DFT results

TM predicts that F_O (site 6 of 6) in B₅H₃O₁₁Sr₂ in C2, monoclinic (1 out of 22) (remark: doubtful: it includes the strain energy of another functional's geometry) has a substitution energy of 3.81 eV.
r²SCAN+SOC predicts that Sn_Si in Ir₂Si in Pnma, orthorhombic (1 out of 8) (remark: doubtful: it includes the strain energy of another functional's geometry) has a substitution energy of 2.31 eV.